Simulation summary

Formula	Symmetry	System	Method	Calculated band gap Eg [eV]
CuRu	R3̄m	-	MS2	0.00
Mo4S3Se5	P3m1	P3m1 order with 15% unlike pairs	HSE06@PBE	0.94
AlIn2GaSe6	R3	-	PBE	0.00
AlBNSb	Cm	-2.25% uniaxial strain along [010]	r2SCAN	0.00
Hf3Si3N8	Imm2	at 8 GPa	PBEsol	1.53
Al₃N₄Sc	Pm	-	PBE	3.48
Ti8Si5Ge3	Pm	-	PBEsol	0.00
C₃N₃Nb₂Ti₄	Pm	-0.8% biaxial strain in the (001) plane	PBE	0.00